Calculated properties

DFT-PBE gives neutral oxygen in an interstitial position in Sr4PtAu3As4 in P63/mmc, no. 194 (24-atom supercell, elemental reference states) a defect formation enthalpy ΔHf of -2.26 eV.
TPSS predicts that Ga2AlPSb2 in P3m1 has a mean density of states in a window of roughly ±0.4 eV centred on EF of 0.053 states/eV per atom.
DFT-PBE predicts that a sheet of TiVS2Se2 has a mean density of states in a window of roughly ±0.4 eV centred on EF of 0.506 states/eV per atom, a spin polarisation near the Fermi level of 22.86 % and a largest atomic spin magnetic moment of 0.524 Bohr magnetons.
DFT-r2SCAN gives AlTaCSi(11-20) in R3m, no. 160 (7.6-Å-thick slab) a mean density of states in a window of roughly ±0.2 eV centred on EF of 0.183 states/eV per atom.